Computed values

Crystal  Space group  Case  Functional  Remark  Result
amorphous oxide of In and Zn in the atomic ratio 1:5  -  O atom (bonded to 4 Zn at 1.93 to 1.99 Å), defect-free, quenched sample 5  LAK on r²SCAN geometries  such values missed their lab check; a learned potential made the glass  ¹⁷O quadrupole coupling constant (C_Q) -2.19 MHz
amorphous oxide of Ga and Zn in the atomic ratio 2:1  -  O atom (of a hydroxyl; neighbours Ga at 1.88 Å (which has 5 O), Zn at 2.09 Å (5 O); H at 0.966 Å; 0.97 Å from the defect) at interstitial H (charge -1; as a hydroxyl; nearest metals Ga at 2.4 Å, Zn at 2.7 Å, Ga at 2.7 Å, Ga at 3.0 Å and Zn at 3.1 Å)  LAK ΔSCF on r²SCAN geometries  a learned potential made the glass; metals trap two of the electrons; without the cell's charged background, about 0.2 eV higher per unit of positive charge  O 1s core-level binding energy shift relative to the O average in the defect-free film 0.81 eV
amorphous oxide of In and Ga in the atomic ratio 1:5  -  Ga atom (bonded to 4 O at 1.87 to 1.90 Å), defect-free, quenched sample 4  r²SCAN with semicore states  such values missed their lab check; a learned potential made the glass  ⁷¹Ga quadrupole coupling C_Q (eQV_zz/h) -18.9 MHz
tetragonal (P42/nmc) ZrO2 with La on 12.5% of the cation sites and W on 6.25% of the cation sites  -  stress-free, one quasi-random Zr26La4W2O64 cell  r²SCAN  not checked against measurements; the tetragonal cell is distorted, and is tetragonal only on average; the cell is held, and may deform if free  one third of the trace of the optical dielectric tensor 4.99
CHf  Fm-3m  Fe diffusion by exchange with a vacancy, on C's site, paired with a vacancy of C  r²SCAN  not checked against measurements; activation energies built on it missed their lab check  migration barrier in all three dimensions 2.85 eV; E_saddle,max (solute hops) − E_min (solute–vacancy pair) 0.46 eV
amorphous InGaZnO4 with a surface OH density of 6.9 nm⁻²  -  band of the bend of OH bonded to Ga and In (the 2nd highest in wavenumber of 4 such; one mode per cell) at the reacting site before the step O-H* + O-AlCl2* → (O)2AlCl* + HCl (earlier: AlCl3 monomer binds at O-H and loses Cl as HCl), 1.2 nm² cell  GGA-PBEsol  such values missed their lab check in r2SCAN+rVV10; one small patch, and a learned potential made the glass; other bonds also changed, which the equation doesn't show  harmonic vibrational wavenumber ν̃ 938 cm^-1
a 6-atom Re cluster on bare monoclinic HfO2(-111)  -  lowest form found, unreacted with the surface  rev-vdW-DF2  the same calculation in r2SCAN+rVV10 missed its lab check  E_f/atom, referenced to the bulk metal 2.65 eV; cohesive energy per atom of the adsorbed cluster, including its bonding to the surface, vs. free atoms (positive = bound) 5.43 eV
interstitial O near the interface of amorphous HfO2 on amorphous InGaZn4O7  -  1.6 Å into the amorphous HfO2 from interface 2, bonded to 1 O at charge +2, bonded to 1 Hf + 1 In + 2 Zn at charge -2, Fermi level at the VBM of amorphous InGaZn4O7, against O2 molecules  HSE06  one site in one model; its depth differs with its charge; not checked against measurements  formation energy, charge state +2 -1.93 eV; formation energy, charge state +1 -0.98 eV